Relaxed structures from a DFT study of these cases:
- an O vacancy with added S near the interface of amorphous HfO2 on amorphous SiO2
- an O vacancy near the interface of amorphous HfO2 on amorphous SiO2

They can include metastable forms and reference structures, such as a clean host or a free molecule. Learned potentials proposed many of the starting structures, and made any amorphous part.

A periodic cell (Hf40O149SSi35, charge +3, net moment 1 μB), relaxed in r2SCAN:
225
Lattice="11 0 0 0 11 0 0 0 24.3671" pbc="T T T"
Hf 7.971 7.383 0.037
Si 7.847 2.385 0.057
Hf 3.27 10.836 0.111
O 1.185 3.238 0.536
O 0.835 8.688 0.732
O 6.884 1.299 0.858
O 9.196 2.81 0.913
Hf 10.476 4.571 0.933
Hf 4.288 7.567 0.883
O 1.6 0.301 1.14
O 6.195 8.02 1.199
O 8.666 5.802 1.301
O 8.975 8.731 1.344
Hf 10.716 10.557 1.329
Hf 7.164 10.09 1.422
O 3.866 0.923 1.823
O 8.871 0.202 1.91
O 3.274 9.231 1.911
Hf 2.088 2.075 2.091
O 0.602 5.871 2.073
Hf 5.581 1.971 2.543
O 4.101 3.397 2.529
O 3.369 6.677 2.496
O 0.056 1.418 2.597
Hf 1.587 7.974 2.831
O 5.727 10.762 2.846
O 7.305 3.044 2.872
Hf 9.168 1.936 2.99
Hf 7.857 5.01 3.026
O 0.1 9.394 2.991
O 9.772 4.115 3.058
Hf 9.295 8.378 3.325
O 7.501 9.209 3.293
Hf 3.669 10.455 3.478
O 1.444 3.396 3.618
O 5.969 5.525 3.598
Hf 3.99 5.092 3.699
O 2.426 0.967 3.881
Hf 0.383 5.13 3.965
O 8.406 6.679 4.141
O 0.041 7.234 4.172
O 8.152 0.661 4.325
O 2.683 8.74 4.394
O 5.395 1.564 4.504
O 2.165 5.681 4.796
Hf 6.605 10.192 4.781
O 10.074 2.339 5.032
Hf 1.196 1.989 5.142
O 4.606 10.156 5.231
O 3.793 3.726 5.312
O 7.701 4.448 5.293
O 9.329 9.108 5.276
O 6.143 8.195 5.39
O 0.287 0.182 5.605
O 4.514 6.226 5.555
Hf 6.644 6.25 5.618
O 10.362 5.282 5.712
Hf 9.227 0.348 5.989
Hf 10.048 7.352 6.029
Hf 4.157 8.292 6.081
Hf 4.547 2.048 6.204
Hf 9.172 3.68 6.304
O 2.591 1.235 6.55
Hf 2.811 5.083 6.634
O 7.345 10.691 6.63
O 1.241 3.386 6.689
O 8.316 6.793 6.895
O 8.614 1.888 7.139
O 0.496 8.23 7.084
Hf 0.893 10.278 7.223
O 6.148 2.747 7.288
O 4.97 0.509 7.553
O 3.391 6.874 7.606
O 2.714 9.481 7.556
O 6.197 5.676 7.727
O 5.137 8.707 7.825
O 9.866 10.39 7.779
O 3.694 3.571 7.893
O 1.259 5.751 7.913
Hf 6.883 0.959 8.158
O 9.469 4.379 8.201
Hf 2.1 2.254 8.34
O 0.778 0.742 8.632
Hf 1.777 7.666 8.67
Hf 8.005 6.056 8.768
Hf 5.546 3.944 8.895
Hf 4.184 10.251 8.934
Hf 0.055 4.949 9.273
O 9.884 6.728 9.283
Hf 4.997 7.25 9.276
O 3.337 1.137 9.444
O 8.402 1.095 9.591
O 6.209 10.385 9.579
O 7.037 7.523 9.684
O 0.519 9.161 9.682
Hf 10.149 10.974 9.701
O 1.25 3.382 9.766
O 7.416 4.343 9.786
O 4.548 5.42 9.812
O 3.319 8.346 9.774
O 5.814 2.197 9.919
O 1.149 6.531 10.467
Hf 8.579 2.826 10.658
O 9.14 9.426 10.68
Hf 10.399 7.828 10.867
O 10.421 1.582 10.98
O 10.115 4.169 11.017
Hf 7.117 9.283 10.991
Hf 4.348 1.566 11.25
O 4.002 10.508 11.198
O 5.207 8.225 11.264
O 2.72 4.488 11.639
Hf 0.634 2.96 11.808
O 8.88 6.845 11.807
S 4.263 4.126 11.891
Si 4.182 9.184 12.107
O 2.493 1.883 12.162
O 7.318 10.803 12.215
O 7.861 2.418 12.371
Hf 1.92 6.179 12.446
O 0.309 7.432 12.732
O 5.462 1.498 12.843
O 2.755 8.607 12.758
Si 7.036 1.171 13.032
O 7.107 8.159 12.996
O 0.78 4.653 13.286
Si 8.266 7.034 13.267
O 5.035 9.598 13.442
O 0.489 2.027 13.576
Si 1.976 1.441 13.691
O 3.313 6.29 13.739
O 2.078 10.853 13.736
O 7.678 5.747 14.027
Si 6.134 8.706 14.229
Si 2.221 9.347 14.197
Si 10.87 7.619 14.327
O 9.293 7.822 14.273
O 7.462 1.033 14.58
O 0.773 8.867 14.735
O 2.895 2.084 14.824
O 9.581 4.225 14.793
Si 0.128 4.682 14.832
O 5.495 7.372 14.836
Si 4.369 6.209 14.944
O 4.996 4.718 14.961
O 0.31 6.29 15.114
O 7.112 9.513 15.198
Si 8.228 4.941 15.344
O 3.237 9.1 15.4
Si 7.745 10.932 15.716
O 0.829 3.898 16.026
O 7.17 3.897 15.973
O 9.318 10.929 16.113
Si 5.566 3.856 16.229
Si 3.494 1.836 16.318
O 5.03 2.331 16.255
O 3.586 6.395 16.335
O 8.633 6.024 16.483
O 3.256 0.312 16.748
O 0.417 1.352 16.811
Si 3.499 9.734 16.875
O 7.004 0.227 17.112
Si 1.036 2.811 17.227
O 5.032 9.551 17.262
Si 10.072 0.622 17.383
O 2.637 2.712 17.371
O 4.984 4.548 17.591
Si 4.345 6.041 17.724
O 5.64 6.986 17.844
O 2.61 8.96 17.962
O 9.219 1.789 18.133
Si 9.018 5.878 18.052
Si 6.24 10.203 18.086
O 9.02 4.321 18.398
O 10.403 6.647 18.38
O 10.345 10.526 18.544
O 0.359 3.233 18.636
O 7.128 8.95 18.604
O 3.275 6.45 18.859
Si 9.777 3.05 18.992
O 7.94 6.515 19.036
Si 6.661 7.449 18.993
Si 2.703 7.945 19.225
O 5.824 0.059 19.385
Si 10.728 7.325 19.82
O 1.242 7.832 19.824
Si 9.807 10.209 20.048
O 9.803 8.602 20.193
O 8.324 10.781 20.345
O 5.967 7.252 20.431
O 3.695 8.561 20.362
Si 6.863 0.441 20.561
O 7.016 2.04 20.649
O 9.501 2.88 20.583
O 10.531 6.205 20.983
O 10.814 10.907 21.119
Si 4.659 7.635 21.284
Si 8.157 2.82 21.489
O 3.779 6.369 21.766
O 7.635 4.299 21.873
O 6.192 10.909 21.933
O 5.275 8.476 22.534
Si 0.32 0.313 22.584
O 0.875 1.854 22.586
O 5.07 4.265 22.591
Si 10.61 6.562 22.555
O 2.469 4.143 22.748
O 0.96 7.494 22.721
O 8.338 2.016 22.914
Si 3.751 5.164 22.861
Si 6.567 4.652 23.046
Si 6.07 9.781 23.042
O 1.6 10.244 22.973
O 9.357 7.414 23.054
Si 1.915 2.782 23.437
O 10.68 5.244 23.507
O 6.696 6.179 23.487
Si 1.524 8.669 23.627
O 7.472 9.402 23.758
O 10.314 10.997 23.784
O 3.106 1.763 23.867
O 3.126 8.644 23.888
O 6.911 3.716 24.349
O 3.852 5.895 24.303
O 5.253 10.341 24.354

A periodic cell (Hf40O149SSi35, charge +4), relaxed in r2SCAN:
225
Lattice="11 0 0 0 11 0 0 0 24.3671" pbc="T T T"
O 6.889 3.693 0
Hf 7.95 7.367 0.027
Si 7.839 2.371 0.058
Hf 3.25 10.806 0.109
O 1.142 3.236 0.545
O 0.821 8.651 0.73
O 6.876 1.277 0.858
O 9.182 2.802 0.923
Hf 10.459 4.569 0.932
Hf 4.278 7.535 0.874
O 1.59 0.247 1.176
O 6.18 8.008 1.203
O 8.645 5.792 1.313
O 8.966 8.709 1.343
Hf 10.699 10.514 1.328
Hf 7.154 10.062 1.412
O 3.857 0.886 1.825
O 8.863 0.183 1.905
O 3.25 9.184 1.912
Hf 2.079 2.049 2.064
O 0.584 5.878 2.091
Hf 5.575 1.94 2.51
O 4.097 3.367 2.536
O 3.362 6.634 2.496
O 0.055 1.396 2.618
Hf 1.565 7.928 2.812
O 5.705 10.714 2.827
O 7.288 3.021 2.879
Hf 9.162 1.914 2.981
Hf 7.834 4.983 3.017
O 0.085 9.345 2.994
O 9.75 4.104 3.068
Hf 9.28 8.333 3.324
O 7.497 9.184 3.292
Hf 3.651 10.42 3.459
O 1.444 3.381 3.608
O 5.943 5.503 3.615
Hf 3.963 5.057 3.701
O 2.447 0.963 3.888
Hf 0.362 5.104 3.977
O 8.358 6.649 4.154
O 0.017 7.199 4.199
O 8.142 0.632 4.315
O 2.684 8.693 4.402
O 5.425 1.503 4.478
O 2.153 5.641 4.805
Hf 6.587 10.18 4.753
O 10.062 2.316 5.035
Hf 1.177 1.963 5.116
O 4.576 10.155 5.237
O 7.649 4.423 5.334
O 9.315 9.067 5.278
O 3.814 3.686 5.36
O 6.097 8.187 5.376
O 0.28 0.147 5.584
O 4.475 6.221 5.571
Hf 6.605 6.241 5.591
O 10.333 5.249 5.72
Hf 9.223 0.312 5.968
Hf 10.019 7.32 6.047
Hf 4.517 1.941 6.134
Hf 4.117 8.287 6.064
Hf 9.141 3.65 6.304
O 2.568 1.199 6.549
Hf 2.794 5.051 6.644
O 7.337 10.634 6.611
O 1.262 3.366 6.675
O 8.255 6.742 6.899
O 8.589 1.845 7.126
O 0.494 8.198 7.077
O 6.121 2.683 7.237
Hf 0.894 10.251 7.203
O 2.718 9.432 7.545
O 4.95 0.472 7.553
O 3.419 6.784 7.709
O 6.078 5.69 7.835
O 5.136 8.677 7.843
O 9.866 10.357 7.754
O 1.234 5.73 7.915
O 3.662 3.614 7.995
Hf 6.884 0.874 8.137
O 9.459 4.347 8.199
Hf 2.074 2.244 8.332
O 0.772 0.718 8.614
Hf 1.754 7.641 8.684
Hf 5.573 3.812 8.798
Hf 7.976 6.028 8.775
Hf 4.164 10.245 8.951
Hf 4.996 7.254 9.224
Hf 0.03 4.937 9.284
O 9.843 6.71 9.259
O 3.323 1.13 9.438
O 8.389 1.042 9.569
O 6.194 10.349 9.552
O 7.399 4.283 9.737
O 7.013 7.504 9.685
O 0.503 9.149 9.658
Hf 10.14 10.941 9.676
O 1.217 3.352 9.774
O 3.312 8.323 9.775
O 5.842 2.134 9.893
O 4.718 5.299 10.119
O 1.086 6.534 10.472
Hf 8.552 2.78 10.632
O 9.113 9.426 10.672
Hf 10.362 7.825 10.844
O 10.393 1.54 10.966
O 10.073 4.136 11.013
Hf 7.097 9.285 11.003
Hf 4.335 1.599 11.232
O 4.014 10.542 11.201
O 5.191 8.242 11.252
S 4.3 4.466 11.463
O 2.745 4.709 11.47
Hf 0.575 2.92 11.792
O 8.869 6.835 11.811
Si 4.181 9.204 12.115
O 2.554 2.059 12.19
O 7.244 10.834 12.188
O 7.851 2.421 12.358
Hf 1.846 6.198 12.518
O 0.286 7.54 12.689
O 5.43 1.59 12.829
O 2.755 8.636 12.763
Si 6.994 1.2 13.027
O 7.11 8.18 12.995
O 0.793 4.6 13.266
Si 8.257 7.041 13.272
O 5.04 9.618 13.444
O 0.493 1.97 13.544
Si 2.018 1.504 13.693
O 3.332 6.28 13.696
O 2.203 10.919 13.685
O 7.653 5.764 14.029
Si 6.132 8.721 14.236
Si 2.231 9.413 14.184
Si 10.871 7.701 14.293
O 9.288 7.82 14.284
O 7.421 1.04 14.568
O 0.753 8.97 14.688
O 9.591 4.283 14.757
Si 0.14 4.712 14.817
O 5.484 7.384 14.821
O 2.869 2.162 14.861
O 5.003 4.719 14.937
Si 4.37 6.207 14.921
O 0.408 6.339 14.981
O 7.116 9.524 15.201
Si 8.224 4.956 15.336
O 3.21 9.129 15.406
Si 7.734 10.954 15.715
O 7.176 3.9 15.958
O 0.814 3.955 16.038
O 9.31 10.972 16.1
Si 5.568 3.87 16.219
Si 3.477 1.877 16.348
O 5.019 2.349 16.271
O 3.572 6.395 16.303
O 8.645 6.031 16.472
O 3.218 0.347 16.747
O 0.399 1.401 16.811
Si 3.477 9.77 16.88
O 6.998 0.252 17.11
Si 1.018 2.856 17.241
O 5.016 9.598 17.244
Si 10.059 0.654 17.381
O 2.619 2.756 17.397
O 4.993 4.58 17.572
Si 4.332 6.065 17.7
O 5.614 7.028 17.821
Si 9.002 5.889 18.05
O 2.601 8.989 17.971
O 9.201 1.81 18.139
Si 6.223 10.234 18.082
O 8.976 4.336 18.412
O 10.394 6.645 18.372
O 10.334 10.548 18.534
O 0.33 3.277 18.641
O 7.101 8.978 18.604
O 3.258 6.466 18.833
Si 9.751 3.072 19
O 7.92 6.548 19.012
Si 6.637 7.473 18.977
Si 2.687 7.956 19.221
O 5.806 0.089 19.38
Si 10.713 7.328 19.81
O 1.226 7.836 19.818
Si 9.793 10.214 20.034
O 9.787 8.607 20.174
O 8.314 10.794 20.337
O 5.947 7.253 20.415
O 3.672 8.555 20.373
Si 6.851 0.446 20.559
O 9.486 2.891 20.592
O 6.998 2.044 20.67
O 10.51 6.204 20.971
O 10.801 10.894 21.119
Si 4.643 7.62 21.278
Si 8.146 2.821 21.499
O 3.771 6.346 21.758
O 7.623 4.296 21.899
O 6.181 10.887 21.923
Si 10.589 6.552 22.543
O 5.262 8.448 22.539
Si 0.305 0.296 22.583
O 0.863 1.836 22.592
O 5.048 4.237 22.604
O 2.445 4.125 22.746
O 0.94 7.481 22.711
O 8.337 2.009 22.921
Si 3.73 5.143 22.853
O 9.333 7.398 23.046
Si 6.051 9.762 23.031
O 1.589 10.229 22.983
Si 6.541 4.632 23.062
Si 1.88 2.779 23.448
O 10.66 5.239 23.509
O 6.659 6.156 23.517
Si 1.51 8.646 23.622
O 7.453 9.384 23.756
O 10.307 10.978 23.792
O 3.054 1.77 23.949
O 3.111 8.623 23.888
O 3.819 5.872 24.298
O 5.232 10.33 24.342

A periodic cell (Hf40O149SSi35, charge +2), relaxed in r2SCAN:
225
Lattice="11 0 0 0 11 0 0 0 24.3671" pbc="T T T"
Si 7.96 2.382 0.128
O 6.977 3.681 0.067
Hf 8.012 7.37 0.081
Hf 3.243 10.793 0.164
O 0.671 8.729 0.426
O 1.14 3.283 0.527
Hf 4.316 7.654 0.83
O 7.013 1.264 0.913
O 9.288 2.819 0.996
Hf 10.59 4.672 1.093
O 1.579 0.283 1.228
O 6.235 8.047 1.198
Hf 10.772 10.366 1.239
O 8.712 5.864 1.425
O 9.024 8.732 1.355
Hf 7.26 10.09 1.456
O 3.969 0.908 1.795
O 3.326 9.263 1.887
O 9.034 0.169 1.958
Hf 2.225 2.138 1.981
O 0.68 5.915 2.237
O 4.225 3.416 2.429
Hf 5.679 1.982 2.544
O 3.49 6.743 2.456
O 0.21 1.59 2.89
O 7.386 3.06 2.924
O 0.241 9.163 2.911
O 5.813 10.778 2.869
Hf 9.251 1.941 3.025
Hf 7.906 5.026 3.14
O 9.836 4.176 3.164
Hf 1.7 7.705 3.169
O 7.574 9.177 3.293
O 1.66 3.563 3.365
Hf 9.379 8.323 3.358
Hf 3.739 10.487 3.448
Hf 4.03 5.099 3.601
O 5.993 5.553 3.61
O 2.578 1.05 3.838
O 8.189 0.657 4.325
Hf 0.44 5.04 4.251
O 8.39 6.706 4.275
O 10.986 7.155 4.348
O 5.438 1.659 4.5
O 2.75 8.803 4.513
O 2.241 6.004 4.593
Hf 6.687 10.171 4.788
Hf 1.136 2.046 4.857
O 10.013 2.392 5.125
O 4.685 10.232 5.213
O 3.957 3.896 5.285
O 9.357 9.138 5.266
O 7.631 4.475 5.389
O 6.181 8.243 5.444
O 0.303 0.231 5.51
O 4.494 6.352 5.556
Hf 6.58 6.282 5.671
O 1.31 3.862 5.829
O 10.226 5.325 5.907
Hf 9.254 0.418 6.008
Hf 9.907 7.346 6.137
Hf 4.175 8.402 6.118
Hf 4.534 2.149 6.152
O 2.51 1.542 6.45
Hf 9.075 3.707 6.459
Hf 2.817 5.179 6.537
O 7.351 10.704 6.655
O 8.156 6.868 7.01
Hf 0.928 10.158 7.015
O 0.517 8.136 7.078
O 8.525 1.882 7.183
O 6.085 2.837 7.347
O 2.816 9.578 7.398
O 4.889 0.628 7.573
O 3.4 6.925 7.644
O 9.96 10.398 7.691
O 3.542 3.672 7.863
O 6.016 5.754 7.876
O 5.161 8.808 7.901
O 1.304 5.633 7.97
Hf 6.871 0.957 8.178
Hf 2.038 2.169 8.296
O 9.105 4.417 8.336
O 0.318 3.049 8.365
O 1.11 0.387 8.574
Hf 1.731 7.577 8.698
Hf 5.402 3.954 8.896
Hf 7.956 6.097 8.89
Hf 4.12 10.366 8.964
Hf 0.024 4.737 9.315
O 9.915 6.645 9.277
Hf 4.958 7.369 9.255
O 6.177 10.475 9.549
O 8.485 1.084 9.634
O 3.386 1.424 9.574
O 6.966 7.622 9.716
O 3.272 8.478 9.707
O 0.483 9.03 9.694
Hf 10.278 10.823 9.666
O 5.983 2.261 9.971
O 7.088 4.564 9.958
O 4.276 5.447 9.95
O 1.191 6.527 10.412
Hf 8.077 2.851 10.573
O 9.16 9.352 10.689
O 1.39 4.021 10.803
O 9.837 3.762 10.905
Hf 10.445 7.715 10.896
Hf 7.129 9.364 10.947
O -0.001 1.078 10.974
O 5.173 8.402 11.216
O 4.009 10.709 11.237
Hf 4.189 1.784 11.406
S 4.351 4.671 11.485
O 8.863 6.681 11.71
Hf 0.282 2.71 11.956
Si 4.205 9.357 12.129
Hf 1.895 5.582 12.163
O 7.257 10.853 12.196
O 2.445 2.06 12.415
O 7.925 2.381 12.431
O 0.461 7.08 12.663
O 2.828 8.771 12.759
O 5.459 1.658 12.87
O 7.153 8.148 12.921
Si 7.005 1.19 13.06
Si 8.297 6.989 13.172
O 0.779 4.409 13.399
O 5.123 9.696 13.445
O 3.066 6.203 13.63
O 0.33 1.862 13.776
Si 1.878 1.476 13.877
O 2.119 10.909 13.911
O 7.688 5.761 14.008
O 9.423 7.76 14.065
Si 10.994 7.442 14.205
Si 6.141 8.657 14.153
Si 2.25 9.354 14.19
O 7.408 0.947 14.597
O 5.362 7.322 14.583
O 0.809 8.757 14.587
O 9.547 4.164 14.826
O 4.862 4.686 14.83
Si 4.204 6.179 14.765
Si 0.11 4.587 14.917
O 2.744 2.179 15.013
O 0.267 6.191 15.167
O 7.125 9.384 15.201
Si 8.202 4.93 15.318
O 3.223 9.095 15.436
Si 7.727 10.833 15.706
O 7.082 3.914 15.873
Si 5.48 3.876 16.114
O 9.297 10.881 16.122
O 0.758 3.847 16.169
O 3.555 6.437 16.223
O 4.982 2.344 16.252
Si 3.456 1.853 16.431
O 8.591 5.988 16.486
O 3.278 0.312 16.807
O 0.406 1.292 16.901
Si 3.478 9.729 16.902
O 6.967 0.17 17.081
Si 1.012 2.751 17.344
O 4.999 9.499 17.317
Si 10.037 0.56 17.407
O 2.611 2.671 17.543
O 4.918 4.582 17.473
Si 4.329 6.09 17.602
O 5.661 6.979 17.753
O 2.569 8.998 18.006
Si 8.973 5.814 18.052
Si 6.231 10.164 18.086
O 9.177 1.717 18.173
O 8.972 4.25 18.378
O 10.352 6.572 18.411
O 10.293 10.441 18.547
O 7.154 8.921 18.57
O 0.309 3.163 18.74
O 3.301 6.488 18.778
Si 6.647 7.428 18.939
Si 9.718 2.993 19.021
O 7.89 6.449 19.036
Si 2.678 7.935 19.224
O 5.836 0.031 19.384
Si 10.699 7.248 19.844
O 1.216 7.734 19.785
Si 9.791 10.154 20.066
O 9.81 8.551 20.237
O 5.935 7.3 20.373
O 3.628 8.527 20.418
O 8.309 10.72 20.382
Si 6.852 0.383 20.587
O 9.444 2.855 20.611
O 6.988 1.978 20.735
O 10.491 6.141 21.023
O 10.795 10.917 21.097
Si 4.653 7.61 21.284
Si 8.13 2.785 21.547
O 3.838 6.292 21.727
O 7.595 4.258 21.926
O 6.151 10.818 21.926
Si 0.339 0.366 22.539
O 0.907 1.903 22.521
O 1.002 7.516 22.539
Si 10.635 6.581 22.579
O 5.29 8.386 22.579
O 2.476 4.154 22.75
O 5.07 4.22 22.739
Si 3.761 5.161 22.893
O 1.647 10.323 22.867
O 8.392 2.011 22.971
Si 6.58 4.612 23.144
O 9.372 7.434 23.064
Si 6.069 9.723 23.071
Si 1.516 8.718 23.447
Si 1.873 2.826 23.45
O 10.757 5.356 23.643
O 6.732 6.138 23.571
O 10.366 0.083 23.771
O 3.093 8.695 23.841
O 7.491 9.398 23.775
O 3.013 1.827 24.056
O 3.817 5.963 24.292
O 5.229 10.308 24.348

A periodic cell (Hf40O149SSi35, charge +3, net moment 1 μB), relaxed in r2SCAN:
225
Lattice="11 0 0 0 11 0 0 0 24.3671" pbc="T T T"
Si 7.977 2.294 0.134
O 6.987 3.593 0.106
Hf 8.004 7.305 0.071
Hf 3.224 10.734 0.178
O 0.619 8.641 0.399
O 1.144 3.224 0.578
Hf 4.298 7.585 0.839
O 7.025 1.168 0.912
O 9.298 2.732 1.02
Hf 10.556 4.62 1.062
O 1.55 0.2 1.244
O 6.213 7.999 1.224
Hf 10.754 10.259 1.233
O 8.706 5.744 1.377
O 9.001 8.627 1.395
Hf 7.247 9.995 1.476
O 3.925 0.81 1.845
O 9.031 0.066 1.996
Hf 2.176 2.037 2.031
O 3.289 9.165 1.968
O 0.626 5.837 2.28
O 4.175 3.319 2.393
Hf 5.654 1.892 2.517
O 3.45 6.652 2.457
O 0.218 1.483 2.943
O 7.366 2.939 2.936
O 0.25 9.071 2.928
O 5.799 10.694 2.889
Hf 9.244 1.84 3.04
Hf 7.877 4.916 3.091
O 9.809 4.083 3.18
Hf 1.732 7.66 3.249
O 7.568 9.11 3.342
Hf 9.373 8.247 3.403
O 1.655 3.467 3.491
Hf 3.986 4.983 3.543
Hf 3.744 10.404 3.5
O 5.946 5.445 3.588
O 2.546 0.933 3.903
Hf 0.383 4.99 4.229
O 8.339 6.616 4.181
O 8.186 0.565 4.374
O 10.98 7.103 4.424
O 5.351 1.583 4.468
O 2.228 5.907 4.603
O 2.801 8.697 4.622
Hf 6.681 10.125 4.808
Hf 1.101 1.862 4.942
O 10.023 2.244 5.096
O 3.958 3.862 5.271
O 7.654 4.402 5.344
O 9.342 9.054 5.331
O 4.672 10.19 5.306
O 6.159 8.201 5.508
Hf 6.598 6.197 5.6
O 4.485 6.346 5.595
O 0.353 0.079 5.734
O 1.35 3.786 5.83
O 10.222 5.26 5.935
Hf 9.287 0.239 6.035
Hf 4.467 2.082 6.137
Hf 9.961 7.299 6.244
Hf 4.247 8.346 6.206
Hf 9.102 3.581 6.421
Hf 2.901 5.209 6.526
O 2.491 1.476 6.561
O 7.355 10.598 6.688
O 8.098 6.846 6.915
O 0.571 8.157 7.106
O 8.568 1.767 7.152
O 6.12 2.73 7.233
Hf 0.872 10.163 7.417
O 4.934 0.582 7.578
O 0.16 3.148 7.612
O 3.397 6.915 7.735
O 3.573 3.657 7.793
O 1.283 5.627 7.835
O 6.002 5.685 7.797
O 9.889 10.358 7.866
Hf 6.945 0.935 8.134
O 5.02 8.752 8.121
O 2.685 9.516 8.081
O 8.925 4.344 8.286
Hf 1.945 2.301 8.401
O 0.877 0.639 8.837
Hf 5.47 3.876 8.756
Hf 7.831 6.12 8.809
Hf 1.67 7.427 8.775
Hf 10.854 4.689 9.009
O 9.798 6.709 8.952
Hf 4.246 10.511 9.049
Hf 4.817 7.246 9.435
O 3.428 1.479 9.514
O 8.502 1.181 9.638
O 6.281 10.516 9.55
O 0.474 8.981 9.696
O 6.827 7.525 9.832
O 4.378 5.208 9.902
Hf 10.154 10.941 9.872
O 5.992 2.286 9.956
O 1.327 3.468 9.981
O 7.047 4.591 9.951
O 0.753 6.181 10.304
O 2.968 7.325 10.394
Hf 8.064 2.942 10.579
O 9.884 3.849 10.744
Hf 10.288 7.657 10.742
O 9.063 9.339 10.656
Hf 7.068 9.367 10.984
O 4.958 8.63 11.104
O 10.717 1.12 11.336
O 3.943 10.839 11.253
Hf 4.166 1.904 11.401
S 4.114 4.606 11.457
O 8.783 6.645 11.636
Hf 0.412 2.902 11.719
Hf 2.071 6.218 12.028
Si 4.125 9.534 12.21
O 7.26 10.897 12.178
O 2.386 2.034 12.393
O 7.838 2.481 12.413
O 0.462 7.463 12.481
O 5.421 1.66 12.848
O 0.932 4.668 12.866
O 7.075 8.148 12.879
O 2.706 9.115 12.858
Si 6.986 1.244 13.04
Si 8.237 6.98 13.108
O 5.143 9.747 13.452
O 3.221 6.517 13.566
O 1.403 0.082 13.939
Si 1.771 1.638 13.905
O 0.432 2.57 13.855
O 7.612 5.777 13.946
O 9.381 7.747 13.965
Si 10.962 7.451 14.087
Si 6.186 8.744 14.187
Si 1.985 9.619 14.269
O 9.546 4.161 14.437
Si 0.181 4.385 14.487
O 7.434 1.033 14.564
O 5.428 7.459 14.749
O 0.759 8.684 14.713
O 4.86 4.814 14.805
O 0.3 6.056 14.753
Si 4.249 6.326 14.792
O 2.849 2.006 14.999
Si 8.276 4.881 15.15
O 7.24 9.486 15.137
O 3.059 9.606 15.45
Si 7.813 10.938 15.677
O 7.114 3.929 15.758
O 0.697 3.952 15.975
Si 5.522 3.992 16.072
O 9.387 10.996 16.066
O 3.485 6.529 16.195
O 4.979 2.481 16.277
O 8.781 5.858 16.339
Si 3.463 1.981 16.51
O 0.446 1.431 16.869
Si 3.469 9.96 16.976
O 7.081 0.27 17.064
O 5.044 9.731 17.112
O 3.275 0.542 17.188
Si 0.967 2.959 17.223
Si 10.099 0.657 17.384
O 2.575 2.976 17.418
O 5.024 4.766 17.421
Si 4.243 6.182 17.589
O 5.424 7.243 17.82
Si 8.956 5.815 17.949
O 2.691 9.043 18.036
Si 6.242 10.295 18.018
O 9.208 1.789 18.139
O 10.316 6.572 18.383
O 8.835 4.302 18.461
O 7.099 9.027 18.541
O 10.345 10.525 18.521
O 0.252 3.37 18.618
O 7.78 6.537 18.735
O 3.161 6.449 18.755
Si 6.577 7.539 18.89
Si 9.696 3.074 19.001
Si 2.661 7.938 19.226
O 5.829 0.131 19.334
O 1.166 7.83 19.736
Si 10.667 7.276 19.798
Si 9.794 10.184 20.017
O 9.755 8.574 20.16
O 8.319 10.773 20.315
O 6.007 7.332 20.387
O 3.626 8.439 20.448
Si 6.848 0.386 20.564
O 9.462 2.849 20.596
O 6.98 1.972 20.797
O 10.477 6.163 20.981
O 10.789 10.884 21.106
Si 4.689 7.542 21.287
Si 8.165 2.761 21.558
O 3.918 6.189 21.712
O 6.171 10.711 21.872
O 7.633 4.227 21.981
O 1.019 7.457 22.519
Si 0.324 0.316 22.554
O 0.895 1.852 22.568
Si 10.643 6.533 22.551
O 5.271 8.316 22.617
O 2.489 4.085 22.78
O 5.083 4.119 22.786
Si 3.786 5.083 22.896
O 1.635 10.269 22.883
O 8.437 1.968 22.977
O 9.375 7.365 23.072
Si 6.06 9.667 23.062
Si 6.588 4.534 23.184
Si 1.501 8.659 23.444
Si 1.875 2.768 23.489
O 10.775 5.295 23.612
O 6.704 6.061 23.624
O 10.35 0.018 23.787
O 7.475 9.333 23.792
O 3.067 8.646 23.888
O 3.003 1.755 24.097
O 3.818 5.907 24.287
O 5.21 10.273 24.33
